DFT results

Q: What does r2SCAN on r2SCAN+rVV10 geometries give for one triplet O2 molecule in amorphous phase of La₂Si₂O₇ (at one cell's bottleneck, in a ring of 4 La and 4 O atoms, centred 1.38 Å from the nearest atom of the undisturbed glass, closest contact O to O 2.40 Å) (remark: not checked against measurements; a learned potential made the glass; bonds of the glass change; the search can miss sites where the gas takes an electron or reacts)?
A: The E_TS − E_gas for permeation (TS: highest point of the easiest path through the glass, gas: free-gas reference state) is 1.97 eV and the activation energy for diffusion, from the most stable site to the top of the easiest path through the glass is 1.20 eV.